Simulation summary

Crystal, Symmetry, System, Theory, Valence band maximum below the vacuum level [eV]
orthorhombic In2Al3P4As (1 0 0) surface, "Imm2, no. 44", 4.0 Å film, HSE06@PBE, 6.18
Pb2SSe, P3m1, "(11-20) surface, 10.4 Å film", LDA, 4.69
monoclinic Sn2Si3CGe4 (0 1 0) surface, "Cm, no. 8", 3.9 Å film, HSEsol, 5.28
trigonal In2NP (11-20) surface, "P3m1, no. 156", 3.9 Å film, WC, 5.28